[RPBE-D3//r2SCAN+rVV10] AlMe3 adsorbed on amorphous SiO2 with 4.1 Si-CH3 per nm², coverage 0.69 per nm², intact (remark: not checked against measurements; one small patch, and a learned potential made the glass; counts from the monomer, though the vapour can be largely dimers; at best metastable, as a reacted form is lower in r2SCAN+rVV10): adsorption energy (negative if bound) = -0.68 eV